{"compound": "3C-SiC crystal (F-43m) with 1.5×10²¹ cadmium atoms per cubic centimeter incorporated on 3.12% of its carbon sites", "system": "periodic charge-neutral doping, pristine r2SCAN lattice constants, SOC not included", "method": "DFT-r2SCAN", "remark": "not checked against measurements; its carriers are neither clearly free nor bound", "computed average majority-spin Cd p-level energy in the gap above the valence-band edge [eV]": 1.81, "computed lower edge of the majority-spin Cd p in-gap level relative to the valence band maximum [eV]": 1.42, "computed highest energy of the majority-spin Cd p-like gap state above the top of the valence band [eV]": 2.13, "occupancy of the majority-spin Cd p level in the band gap [%]": 100, "Cd site projection of the spin-majority Cd p-derived gap state [%]": 28}